| Formula | Symmetry | Method | Result |
|---|---|---|---|
| HgCuI2 | No. 10 | r2SCAN+rVV10 | electrons per atom (filled shells, Cu 3d) 9.8; band centre from the valence band top (filled shells, Cu 3d) -1.65 eV; electrons per atom (filled shells, Hg 5d) 10; band centre from the valence band top (filled shells, Hg 5d) -6.83 eV; electrons per atom (filled shells, I 5p) 5.5; band centre from the valence band top (filled shells, I 5p) -3.00 eV |
| PdSnTe | P213 | r2SCAN | elastic constant (C11) 150 GPa; elastic constant (C12) 54.0 GPa; elastic constant (C44) 27.1 GPa |
| Sr2ScPt4Ge3 | P-4m2 | r2SCAN | calculated band gap with spin-orbit coupling 0.00 eV |
| AgNiBa2N | No. 123 | r2SCAN | energy of formation -0.42 eV/atom |